Simulation summary

Within r2SCAN, the Mg-Sc-Pt compound Mg8ScPt6 (R-3, rhombohedral) is found to have a density of states within about 0.4 eV of the Fermi level of 0.372 states/eV per atom.
Within r2SCAN, Sb(Ni) (q = 0) in Sr3Ni4Sb4 (strontium nickel antimonide) (I-42m, tetragonal) (supercell of 33 atoms) is found to have a density of states within about 0.4 eV of the Fermi level of 0.598 states/eV per atom.
Within LDA, Se(As) in Cu3AsS4 (P-43m, cubic) (on 1 of 4 sublattice sites) is found to have a density of states within about 0.4 eV of the Fermi level of 0.426 states/eV per atom.
Within r²SCAN+SOC, v(Au) (q = 0) in Pt-Pd-Au compound PtPd9Au2 (P4/mmm, tetragonal) (supercell of 24 atoms) is found to have a density of states within about 0.4 eV of the Fermi level of 1.399 states/eV per atom.